| Formula | Space group | Case | Theory | Remark | Result |
|---|---|---|---|---|---|
| Hf-doped stepped Rh(211) (one dopant atom on the Rh site 2.2 Å below the surface) | - | - | rev-vdW-DF2 | - | height h of Hf above the top atoms of the bare surface -2.14 Å; Hf offset from the lattice site 0.10 Å; shortest Hf–Rh distance 2.61 Å; partial charge on Hf from Bader analysis 1.59 e; greatest distance moved by a host atom 0.09 Å |
| Al2Lu | Fd-3m | Lu on Al's site paired with one Al vacancy | r2SCAN meta-GGA | this method missed its lab check on diffusion in compounds | migration energy ΔE_m 1.31 eV; diffusion activation energy Q, E_f + E_m, stoichiometric composition at 300 °C 4.31 eV |
| a-Ga-Zn-O (cation ratio Ga:Zn = 1:2) | - | Zn atom (neighbours O at 1.92, 1.95, 2.04 and 2.10 Å; nearest metal Zn at 2.86 Å; 4.84 Å from the defect) at an O vacancy (charge +1; the missing O was bonded to 1 Ga and 2 Zn; nearest metals Zn at 1.6 Å, Ga at 1.8 Å, Zn at 2.4 Å, Ga at 3.2 Å and Zn at 3.4 Å) | LAK on r2SCAN geometries | not checked against measurements; a learned potential made the glass; the isotropic part lacks core polarization; this form is never the stable one in HSE06 | A_iso(⁶⁷Zn) 4.3 MHz; ⁶⁷Zn hyperfine tensor eigenvalue closest to zero 3.3 MHz; principal value of A(⁶⁷Zn) with the second-largest magnitude 3.9 MHz; zinc-67 principal hyperfine parameter A of largest magnitude 5.9 MHz |
| CNTi2 | I4_1/amd | bound H–vacancy pair, with the vacancy on the N site,, H adjacent to 6 Ti | r2SCAN meta-GGA | - | energy quantum of the softest of the three localised hydrogen vibrations with the host held fixed 101 meV; H vibrational energy ħω (middle of three modes, frozen host lattice) 101 meV; ħω_max of the three H modes (fixed host) 103 meV |
| P21/c monoclinic Hf0.5Zr0.5O2 with 6.25% Al and 3.12% Si cation-site substitution and 1.56% compensating O-site vacancies | - | fully relaxed, single Zr15Hf14Al2SiO63 SQS | r2SCAN+rVV10 | not checked against measurements | shortest edge length of the pseudo-cubic unit cell 5.109 Å; intermediate pseudocubic lattice parameter 5.123 Å; largest pseudocubic lattice parameter 5.320 Å |
| clean a-InGaZnO4 slab | - | C atom (bonded to 3 H and Si; C-Si 1.85 Å) of intact adsorbed SiMe3(NHSiMe3), surface coverage 0.86 nm⁻² | r2SCAN+rVV10 | one small patch, and a learned potential made the glass; a bond of the surface opens | minimum C–H bond length 1.09 Å; longest C–H bond 1.10 Å; vertical distance above the highest heavy atom of the adsorbate-free surface -0.9 Å |
| LiNbO3 | R3c | LiNbO3-type phase, under pure shear stress on (01-12) along [0-111] | RPBE | not checked against measurements | engineering shear strain at peak shear stress 10.5 % |
| amorphous In-Ga-Zn oxide (In:Ga:Zn = 1:2:1) | - | O atom (bonded to 1 In, 1 Ga and 1 Zn; 3.89 Å from the defect) at an O vacancy holding one H (charge +1; as H on metal; the missing O was bonded to 1 In and 2 Ga; nearest metals Ga at 1.8 Å, In at 1.9 Å, Ga at 2.2 Å, Ga at 3.6 Å and Ga at 3.7 Å) | r2SCAN meta-GGA | such values missed their lab check; a learned potential made the glass; includes a lasting rearrangement of the glass | ¹⁷O quadrupole coupling C_Q (eQV_zz/h) 4.28 MHz; electric-field-gradient (EFG) asymmetry η 0.55 |
| MgO | Fm-3m | N incorporated on the O sublattice (N_O), charge +2, spin 1/2, about C2v symmetry, nucleus: Mg with 5 O at 1.93 to 2.16 Å and 1 N at 1.98 Å, 1.98 Å from the atom with the most spin, mean of 2 alike | r2SCAN on HSE06 geometries | this charge is never the stable one | magnesium-25 quadrupole coupling constant eQV_zz/h 11.3 MHz; Voronoi spin population of the atom -0.004 electrons |
| Hf0.5Zr0.5O2, tetragonal, S.G. P42/nmc, 3.12% of cation sites occupied by Ti | - | fully relaxed, single Zr16Hf15TiO64 SQS | DFT (PBEsol) | not checked against measurements | ε_∞ (mean) 5.43 |
| W_2 adsorbed on the (2×2) O(hcp)/Ru(0001) surface at 0.25 ML O coverage | - | lowest-energy configuration found, surface reaction allowed | DFT (PBEsol) | the same calculation in r2SCAN+rVV10 missed its lab check; it reacts with the surface, and a lower structure may well be missing | E_b/n relative to isolated adatoms (positive = attractive) 0.87 eV; formation energy per atom with respect to bulk metal -0.10 eV; E_b = (E_slab + n E_atom − E_cluster/slab)/n 9.25 eV |
| Pt(MeCp)Me3 adsorbed on fluorinated wurtzite ZnO(10-10), with 11.9 F per nm² | - | adsorbed without dissociation, 0.75/nm² | rev-vdW-DF2//r2SCAN+rVV10 | not checked against measurements; the surface is metastable, as it has a lower form; a bond of the surface opens | adsorption energy (negative if bound) -0.82 eV |
| ferroelectric orthorhombic HfO2 | - | W hopping between interstitial positions, path: the lowest for long-range travel along one line, charge +2 | HSE06 hybrid DFT | not checked against measurements | minimum eigenvalue of ΔP_ij = P_ij(saddle) − ⟨P_ij(ground state)⟩, averaged over orientations, P being the elastic dipole tensor (positive for expansion) -24.8 eV; middle eigenvalue of ΔP = P_saddle − ⟨P_ground state⟩, with ⟨ ⟩ the average over orientations (positive for lattice expansion) 6.4 eV; largest principal value of the saddle-point elastic dipole tensor relative to the orientationally averaged ground-state dipole tensor (positive for lattice expansion) 9.7 eV |
| surface reaction CH2CC(ads) + O(ads) → CHCC(ads) + OH(ads) on Mo(111) | - | - | r2SCAN+rVV10//rev-vdW-DF2 | not checked against measurements | ΔE of reaction with adsorbates at infinite separation 0.53 eV |
| gas-phase reaction SiH3(NEt2) + HF → SiH3F + HNEt2 | - | - | transition-state theory on r2SCAN-D4//PBE0-D3(BJ) | not checked against measurements; the barrier from the reactants' complex may be much higher | log10 k_eff (s⁻¹) per molecule at 100 Pa co-reactant pressure and 200 °C 2.3; log10 k_eff (s⁻¹) per molecule at 100 Pa co-reactant pressure and 300 °C 2.2; log10 k_eff (s⁻¹) per molecule at 100 Pa co-reactant pressure and 400 °C 2.2 |
| selenium-doped InP (F-43m) with a dopant concentration of 3.1×10²⁰ atoms/cm³ (1.56% of the phosphorus replaced) | - | periodically repeated neutral impurity, at the pure host's r2SCAN+rVV10 lattice constants, SOC not included | LAK on r2SCAN geometries | the same calculation in HSE06 missed its lab check; the sampled k-points may miss some valleys | Fermi level relative to the valence band maximum 2.315 eV; optical band gap widening 0.798 eV; electron optical mass 0.284 m_0; unscreened plasma energy ħω_p 1.22 eV |
| the first intermediate in the aqueous cleavage of the Si-O bond of Si(OH)3-OSiH3 (a cluster model of SiO2) by HF | - | 6 further explicit waters, etchant at 1 mol/L, associative path; at this point: adduct | B3LYP-D4/C-PCM | - | Si-O bond distance (bond to the leaving group) 1.755 Å; Si–F distance to the incoming group 1.742 Å; entering group–reaction centre–leaving group bond angle 178 ° |
| a-Al2O3 with 7.2 F atoms/nm² | - | etch step *AlF2 + *O + HF(g) + H2O(g) → *AlF2-F + *O-H + H2O(g) (HF splitting its H-F bond over AlF2 and O, with H2O as the proton's relay), initial bonded neighbors of the site's Al atom: F 1.65 Å, F 1.72 Å, O 1.79 Å, O 1.82 Å, 1.11 nm² slab cell | r2SCAN+rVV10 | not checked against measurements; a better way to the gas may need less; a higher saddle may lie on the way; one patch of a glass that a learned potential made; one site of one small amorphous model; other bonds change too; the barrier may be largely the molecule's release from another site; the saddle covers only a later part of the step; the surface is metastable, as it has a lower form | effective activation energy E_a,eff (largest rise from any state to any subsequent state, desorption included) 1.62 eV |
| monoclinic O2Zr | - | F incorporated on the O sublattice (F_O), 3-fold O site, q = +1, 1e20 cm⁻³ defects, no phonon-carrier scattering | PBEsol (partly with r2SCAN force constants) + T-matrix and Boltzmann transport | the same calculation in r2SCAN missed its lab check on dopants that give free carriers; the defect's scattering is probably a little low; the host's anharmonic force constants fit less well than usual | ⟨τ_ph-def⁻¹⟩ at 1.5 THz 0.20 ns⁻¹; ⟨τ_ph-def⁻¹⟩ at 2 THz 0.62 ns⁻¹; ⟨τ_ph-def⁻¹⟩ at 3 THz 5.0 ns⁻¹; ⟨τ_ph-def⁻¹⟩ at 4 THz 23 ns⁻¹; ⟨τ_ph-def⁻¹⟩ at 6 THz 46 ns⁻¹; ⟨τ_ph-def⁻¹⟩ at 8 THz 45 ns⁻¹ |
| solution equilibrium C3H7NO3 ⇄ C3H6NO3⁻ + H⁺ (solvent: water) | - | ligand, in any protonation state: L-serinate | PBE0-D3(BJ)/SMD//B3LYP-D4 with 12 explicit outer waters | the method's mean absolute error on like measurements is 1.6 log units | acidity constant pK_a at 25 °C 8.3 |
| Ag at the coincidence interface of Cu(111) with C-terminated 3C-SiC(-1-1-1) | - | one solute atom per 0.72 nm², matched at 13:9 surface cells, rotated by 13.9°, SiC strained by -1.4% and -1.4% | r2SCAN meta-GGA | this method missed its lab check; an idealized interface, with no sites tried inside the SiC | solute-induced change in the work of separation per solute atom in the Rice-Wang model, solute on the Cu side after fracture (negative = embrittling) -0.54 eV; Δ(2γ_int), solute on the Cu fracture surface -0.12 J/m² |
| a free-standing (100) film of 8 cation layers cut from monoclinic (P21/c) Hf0.5Zr0.5O2 | - | Hf and Zr in alternate planes, bare | r2SCAN+rVV10 | the same calculation in HSE06 missed its lab check; the k-mesh can miss a band edge | bulk-referenced ionization potential (average of the two surfaces) 7.82 eV |
| the reaction Sc(Cp)* + H* → Sc* + CpH* on Sc/Si-terminated ScSi(010) (axes c < a < b) | - | - | r2SCAN+rVV10//rev-vdW-DF2 | the same calculation in rev-vdW-DF2 missed its lab check; the program warned about an electronic state; the saddle is only one stage's, and another may be higher; DFT didn't follow the whole path | activation energy relative to the separately adsorbed reactants 2.32 eV |
| bare Si(100), with buckled dimers (p(2×2)) | - | N atom (in C2H6N; bonded to 2 C, and to Si of the surface) of reacted Sn(NMe2)4 (split into C6H18N3Sn (on Si) and C2H6N (on Si)), coverage 0.85 per nm² | r2SCAN+rVV10 | other products may be lower | nitrogen–carbon bond length 1.45 Å; adsorbate–surface N–Si bond length 1.74 Å; vertical distance above the highest heavy atom of the adsorbate-free surface 1.3 Å |
| diffusion of the Si self-interstitial along the coincidence interface of tetragonal WSi2(110) with Ti-terminated TiN(111) | - | near-coincidence 4:9 cell, rotated through 0.2°, TiN layer under 1.2% and 0.4% in-plane strain | r2SCAN meta-GGA | this method missed its lab check; an idealized interface | migration energy barrier in the [-111] direction 0.92 eV; activation energy for in-plane migration normal to [-111] 0.92 eV; minimum migration barrier over directions, relative to the bulk value 0.47 eV; migration barrier in the easiest direction minus the bulk's, plus the segregation energy -2.63 eV |
| gas-phase dissociation ZnEt2(NH3) → ZnEt2 + NH3 | - | - | r2SCAN-D4//ωB97X-D3(BJ) | not checked against measurements | BDE(0 K) 0.34 eV |
| diamond (C) | - | substitutional Pd atom (Pd_C), defect charge of +2 | HSE06 hybrid DFT | from a small supercell, whose images affect the defect strongly | d(Pd–C) for the 4 closest C atoms 1.83 Å; Pd–C stretching force constant for the 4 nearest C neighbors 26.5 eV/Å² |
| ZrSi2-type Ge2Lu | - | - | r2SCAN + Boltzmann transport | this method missed its lab check | electrical resistivity due to phonon scattering at 295 K, current along a 22.1 μΩ cm; b-axis phonon-limited resistivity at 295 K 46.1 μΩ cm; electrical resistivity due to phonon scattering at 295 K, current along c 16.5 μΩ cm; direction-averaged phonon-limited resistivity at 295 K 23.5 μΩ cm |
| SiZr2 | I4/mcm | Zr on the Si site (Zr_Si) | r2SCAN + dilute-defect thermodynamics | not checked against measurements; uses lower magnetic states in which it wasn't relaxed | apparent defect formation energy at 300 °C, stoichiometric composition 3.47 eV; apparent defect formation energy at 300 °C, 0.2 at.% excess Si 5.98 eV; apparent defect formation energy at 300 °C, 0.2 at.% excess Zr 0.00 eV |
| amorphous In-Ga-Zn oxide (In:Ga:Zn = 10:1:1) | - | O atom (neighbours In at 2.11 Å (which has 5 O), In at 2.23 Å (4 O), In at 2.25 Å (5 O), In at 2.34 Å (5 O); 2.09 Å from the defect) at an O vacancy (charge +2; the missing O was bonded to 4 In; nearest metals In at 2.1 Å, In at 2.3 Å, In at 2.7 Å, In at 2.9 Å and In at 3.2 Å) | HSE06 on r2SCAN geometries | such values missed their lab check; a learned potential made the glass | ¹⁷O quadrupole coupling C_Q (eQV_zz/h) -2.60 MHz; electric-field-gradient (EFG) asymmetry η 0.66 |
| W2C | P-31m | Al on W's site | r2SCAN meta-GGA | not checked against measurements | heat of solution of aluminum (references: bulk Al and bulk W) 0.09 eV |
| amorphous In-Ga-Zn-O (In:Ga:Zn = 1:1:2) | - | Zn atom (bonded to 3 O and 1 H; to 4 O without the defect; 1.67 Å from the defect) at an O vacancy holding one H (charge -1; as H on metal; the missing O was bonded to 1 In and 2 Zn; nearest metals Zn at 1.9 Å, Zn at 2.3 Å, Zn at 2.9 Å, In at 2.9 Å and Zn at 3.3 Å) | r2SCAN meta-GGA | not checked against measurements; a learned potential made the glass; it may ionize in a larger cell; metals trap two of the electrons, and in HSE06 such forms are almost never as stable as charge +1; includes a lasting rearrangement of the glass; without the cell's charged background, about 0.2 eV higher per unit of positive charge; with the core hole its sign may differ | Zn 1s binding energy shift in the initial-state approximation, relative to the Zn mean in the pristine film 0.56 eV; Zn 1s binding energy shift without final-state effects, relative to the same atom in the absence of the defect 0.64 eV |